DFT results

Ag$_{5}$Cu in P4/mmm, No. 123 by EAM (force field) => shear modulus (Hill average) 32.85 GPa, Young's modulus (Hill average) 89.63 GPa, elastic constant C11 167.2 GPa, elastic constant C12 67.33 GPa, elastic constant C13 98.63 GPa, elastic constant C33 126.8 GPa